Simulation summary

Task: estimate the DFT-r2SCAN result for tetragonal CoNiTe2O2 in P4mm (remark: doubtful: the cell and its end members may not have kept one structure).
Answer: E_mix (ref. NiTeO and CoTeO, both P4/nmm) 12.85 meV/atom